DFT results

We ran DFT (r2SCAN) on Te substituting for Se in a sheet of HfSe2 (1 in 32) and found that its ionization potential (IP) is 5.87 eV.
When the (100) surface of BaMgO2 [P4/nmm] (11.8 Å film) is calculated with PBEsol+D3, the ionization potential (IP) is 4.10 eV.
We ran DFT (LDA) on a (100) slab of In3Ga2AsSb4 [Imm2] (t_film = 8.9 Å) and found that its ionization potential (IP) is 4.74 eV.
We ran hybrid DFT (HSE06) on a (11-20) slab of Mg2Cd2S3Te [P3m1] (t_film = 8.4 Å) and found that its ionization potential (IP) is 6.01 eV.
We ran DFT (r2SCAN) on a (100) slab of Zn5Se2Te3 [Imm2] (t_film = 6.3 Å) and found that its ionization potential (IP) is 5.66 eV.
We ran hybrid DFT (HSE06) on the (11-20) surface of SnSi8C [R3m] (3.8 Å film) and found that its ionization potential (IP) is 5.44 eV.
We ran DFT-PBEsol on a (100) slab of Cs2MgBr4 [I4/mmm] (t_film = 10.7 Å) and found that its ionization potential (IP) is 5.44 eV.
When a (11-20) slab of SrNiH6 [R-3m] (t_film = 9.3 Å) is calculated with BEEF-vdW, the ionization potential (IP) is 5.96 eV.
We ran r2SCAN+D4 on a sheet of Sb2SSe2 [R-3m] (1 layer thick) and found that its ionization potential (IP) is 5.57 eV.
When a (11-20) slab of FrRuF6 [R-3m] (t_film = 8.1 Å) is calculated with HISS, the ionization potential (IP) is 10.69 eV.
We ran r2SCAN+D3(BJ) on a (010) slab of MgZnS2 [Pmc21] (t_film = 20.3 Å) and found that its ionization potential (IP) is 6.31 eV.
We ran rVV10 on a sheet of LuH2Br [R-3m] (layer count 2) and found that its ionization potential (IP) is 5.02 eV.
We ran HISS on the (11-20) surface of BaSrTe2 [R3m] (9.4 Å film) and found that its ionization potential (IP) is 4.91 eV.
We ran DFT (LDA) on a (110) slab of Pb6S5Te [P2/m] (t_film = 11.0 Å) and found that its ionization potential (IP) is 5.01 eV.
When a (010) slab of MgCdSSe [Pm] (t_film = 6.2 Å) is calculated with mBEEF, the ionization potential (IP) is 6.39 eV.
When a (001) slab of BaCdO2 [Pnma] (t_film = 6.0 Å) is calculated with optB88-vdW, the ionization potential (IP) is 5.09 eV.
When a sheet of Cu2CrS4 [I-42m] (3 layers) is calculated with DFT (LDA), the ionization potential (IP) is 5.61 eV.
When a (11-20) slab of MgHgBeS3 [P3m1] (t_film = 5.8 Å) is calculated with r2SCAN+rVV10, the ionization potential (IP) is 6.06 eV.
We ran DFT (r2SCAN) on a (110) slab of Ga2Si2O7 [C2/m] (t_film = 4.8 Å) and found that its ionization potential (IP) is 8.14 eV.
When the (100) surface of CoPS [Pca21] (8.0 Å film) is calculated with DFT (r2SCAN), the ionization potential (IP) is 5.20 eV.
We ran DFT-PBEsol on a (110) slab of orthorhombic PbCl2 (t_film = 5.4 Å) and found that its ionization potential (IP) is 6.85 eV.
When a (11-20) film of GaAl3P3As (approximately 10 Å thick, indexed in the ordered unit cell, with Sb on the outermost As sites) is calculated with HISS+SOC, the ionization potential (IP) is 6.11 eV.
We ran DFT (r2SCAN) on a (100) slab of CuAl2AsSe2 [I-4m2] (t_film = 7.9 Å) and found that its ionization potential (IP) is 4.41 eV.
We ran hybrid DFT (HSE06) on a (110) slab of GaAlNP [Pmc21] (t_film = 9.1 Å) and found that its ionization potential (IP) is 5.81 eV.